Formula & Space group & Theory & Result \\
\hline
TlHgAs3S6 & P21/c & r²SCAN & formation energy -0.24 eV/atom \\
K3Cu2HgF9 & P-3m1 & r²SCAN & cell volume per atom 14.5 A^3/atom \\